Within rev-vdW-DF2, an isolated sheet of S₂Se₂SnZr in Cm (1-layer-thick film) is found to have a near-Fermi-level density of states (DOS, window half-width ≈ 0.2 eV) of 0.168 states/eV per atom.